DFT results

Mn2 O8 Pb1 Sn1 (space group Cmmm, #65) was studied in r2SCAN+U, where its hole effective mass along the b axis equals 1.8 m_e, its c-axis hole mass m_h,c equals 2.0 m_e and its hole effective mass along [100] equals 2.0 m_e.

Within r2SCAN, HgSc(CO3)2 (space group P-1) is found to have a hole effective mass at 9° from the a axis of 1.9 m_e, a hole effective mass m_h* at 8° from [010] of 4.9 m_e and a hole effective mass at 9° from the c* axis of 24 m_e.